{"compound": "subsurface interstitial N under the W(110) surface", "system": "the most weakly bound atom of an adsorbed layer of 5.3 N atoms/nm² (3 per cell), with the others left on the surface, most stable site 2.15 to 4.3 Å deep", "method": "rev-vdW-DF2", "remark": "this method missed its lab check on pure metals", "energy relative to N on the surface [eV]": 2.70}
{"compound": "interstitial N in the Mo(110) subsurface", "system": "nitrogen overlayer of 5.3 atoms/nm² (3 per cell), most loosely bound atom at its most stable interstitial site 2.15–4.3 Å deep, others left adsorbed", "method": "RPBE on rescaled rev-vdW-DF2 geometries", "remark": "the same calculation in rev-vdW-DF2 missed its lab check on pure metals", "energy relative to N on the surface [eV]": 1.78}
{"compound": "N absorbed interstitially just under the Al-terminated (001) surface of CuAl2 (θ phase)", "system": "5.5 N/nm² adlayer (4 per cell), weakest-bound atom placed in its most stable position at most 2.15 Å beneath the surface, all others adsorbed", "method": "RPBE on rescaled rev-vdW-DF2 geometries", "remark": "the same calculation in rev-vdW-DF2 missed its lab check on pure metals; a whole plane shifted sideways, so it may depend on the slab's size", "energy relative to N on the surface [eV]": 0.78}
{"compound": "subsurface interstitial N under the Ir(111) surface", "system": "the most weakly bound atom of an adsorbed layer of 10.3 N atoms/nm² (6 per cell), with the others left on the surface, most stable site up to 2.15 Å deep", "method": "RPBE on rescaled rev-vdW-DF2 geometries", "remark": "the same calculation in rev-vdW-DF2 missed its lab check on pure metals; reference state: metastable, as a structure with two adatoms bonded lies lower", "energy relative to N on the surface [eV]": 0.88}